At the r2SCAN, with independent particles level, In$_2$IrSr in Cmcm shows an optical constant k of the film at 193 nm of 1.69 and a n (film, λ = 193 nm) of 1.37.
According to the Bethe-Salpeter equation for an X-ray absorption spectrum (on r2SCAN's bands), Ga$_2$InN$_3$ in Cmc2$_1$ (remark: at one of N's 2 sites) has a X-ray absorption cross section at the first maximum of the nitrogen K edge from the Bethe–Salpeter equation of 2.41 Mb.
At the BSE on r2SCAN level, O$_4$Rb$_2$W in C2/m shows an O K-edge linear dichroism of 3.05 Mb and an E$_{CBM}$ − E$_{peak}$ for the first O K-edge XANES peak (BSE) of 3.6 eV.
According to r2SCAN+DMFT at 600 K with no U on the anions, paramagnetic, at long wavelengths, O$_6$Si$_2$V in C2/c has a zero-frequency electronic refractive index n(0) within DMFT of 2.06.